TlNiCl3 (space group Pm-3m)
functional: r²SCAN+U+rVV10 fit to orders, Monte Carlo
Néel temperature by the fit to orders: 365 K
lab value: TlNiCl3 (P63/mmc): Néel temperature 13 K (magnetic susceptibility)